Calculated properties

r²SCAN+rVV10 gives monoclinic HfW2O8 in C2/m, #12 a net magnetic moment of 0.00 μB per atom.
r²SCAN gives orthorhombic YCu2 in Imma, #74 a density of 6.77 g/cm³, an energy above competing phases of -17 meV/atom, a cohesive energy of 4.22 eV/atom and a states at Fermi level of 0.60 per eV per atom.
r²SCAN gives PrRu2Al10 in Cmcm a bulk modulus of 121 GPa.
r²SCANh predicts that Ruddlesden–Popper Sr3Sn2O7 in Cmc2_1, #36 has a net magnetic moment of 0.00 μB per atom.
r²SCAN gives BaInSn in P63/mmc a volume of 35.0 Å³ per atom.
HSE gives tetragonal Ba4BiSbO in I4mm, #107 a calculated least direct gap of 1.12 eV.
anisotropic Eliashberg theory in r²SCAN gives Y3Pd4 in R-3 a superconducting temperature by anisotropic Eliashberg theory in r2SCAN of 0.0 K.
r²SCAN gives the orthorhombic Ti3Mo3B4(1 1 1) surface in Amm2, #38 a surface energy of 3.35 J/m².
HSE gives monoclinic LaYO2(O2) in Cm, #8 (temperature: 600) a lattice thermal conductivity along c at 600 K by the Boltzmann equation in HSE06 of 3.01 W/(m K).
r²SCAN, with a core hole predicts that foordite SnNb2O6 has a mean O 1s binding energy with a core hole of 529.09 eV and a range of the O 1s binding energies over the sites of 0.06 eV.
r²SCAN+DMFT at 600 K with J = 0.95 eV and a fixed double counting, paramagnetic, with an assumed rate for phonons gives orthorhombic LuMn2 in Cmcm, #63 (j: 0.95, double counting: fixed, bands: r2scan, kelvin: 600) a paramagnet's resistivity at 600 K by DMFT of 150 μΩ cm and a paramagnet's Seebeck coefficient at 600 K by DMFT of 6 μV/K.
r²SCAN+rVV10 gives monoclinic MnSb2Se4 in C2/m, #12 a net magnetic moment of 0.00 μB per atom.
r²SCAN predicts that monoclinic Sr2Al2Si3 in C2/m, #12 has a shear modulus of 33 GPa and a Young's modulus of 83 GPa.
Boltzmann equation in r²SCAN gives monoclinic Be2Ge2Sb3P in C2, #5 a share of the lattice thermal conductivity that is tunnelling between modes at 300 K by the Boltzmann equation in r2SCAN of 0.09 %, a ratio of the best direction's lattice thermal conductivity to the worst's at 300 K by the Boltzmann equation in r2SCAN of 1.16, a lattice thermal conductivity in its worst direction at 300 K by the Boltzmann equation in r2SCAN of 25.86 W/(m K), a mean width of the phonons, as a share of their frequency, in r2SCAN at 300 K of 0.4 % and a mean lattice thermal conductivity at 300 K by the Boltzmann equation in r2SCAN of 28.08 W/(m K).
r²SCAN+rVV10 predicts that Sr2In2SnS7 in P21/m has a shear modulus of 29 GPa and a Young's modulus of 74 GPa.
r²SCAN gives the monoclinic Y2Zr2N3(2 0 1) surface in C2/m, #12 a surface energy of 1.70 J/m².
r²SCAN+U+rVV10 predicts that monoclinic AlCrCl6 in C2, #5 has a volume of 22.2 Å³ per atom.
r²SCAN gives monoclinic Nd5AsS5 in C2/m, #12 a density of 5.41 g/cm³, an energy above competing phases of 20 meV/atom and a states at Fermi level of 0.28 per eV per atom.
r²SCAN predicts that the trigonal Sr2SF2(01-13) surface in P-3m1, #164 has a surface energy of 0.55 J/m².
r²SCAN predicts that the monoclinic Mg3WO6(1 1 -1) surface in P2_1/c, #14 has a surface energy of 1.26 J/m².
r²SCAN gives the monoclinic Ni3Cu13(0 0 1) surface in C2/m, #12 (no spin) a surface energy of 1.67 J/m².
Slack's formula on r²SCAN's elastic constants gives tetragonal Zn2TiO4 in P4_322, #95 a lattice thermal conductivity at 300 K by Slack's formula of 2.96 W/(m K).
r²SCAN predicts that monoclinic Li2Er2B2SeO10 in P2_1/c, #14 has a bulk modulus of 97 GPa.
r²SCAN+rVV10 gives Ba2Si5N8 in Pmn21 a calculated least direct gap of 3.28 eV. When it is measured, the optical gap is 4.0 eV (reflection spectrum).